Computed values

Task: estimate the HSE06-D3(BJ) on r2SCAN+rVV10 geometries result for a 6-layer stack of BN in Ab Ca Ab Bc Ab Bc stacking (stacking order: bottom → top, anions: uppercase) (remark: not checked against measurements).
Answer: Δφ (electrostatic potential in vacuum, above minus below) 118.9 mV and P_2D (out of plane, positive upward) 1.053 pC/m

Q: What does optB86b-vdW give for a parallel bilayer of CdI<sub>2</sub>-type ZnBr<sub>2</sub> on HfSe<sub>2</sub> in AbC AbC stacking (stacking order: bottom → top, anions: uppercase, in-plane lattices: strained to match) (remark: not checked against measurements)?
A: The Δφ (electrostatic potential in vacuum, above minus below) is 97.5 mV, the rigid-layer shear mode frequency is 14.5 cm-1 and the rigid-layer LBM frequency is 28.2 cm-1.